Computed values

- W(110)-(2×1)-O (θ = 1/2, 3-fold hollow sites), surface W atom (bonded to H, O and 10 W; 1.2 Å below the adsorbate-free surface's top heavy atom) beside the adsorbed product of the step SiH3(NiPr2) → SiH3* + NiPr2*, surface coverage 0.88 nm⁻²: r2SCAN on r2SCAN+rVV10 geometries (remark: the product may have lower forms) net Bader charge of the tungsten atom in the ground state 0.41 e, q<sub>Bader</sub>(W) with the core hole (hole charge included) -0.15 e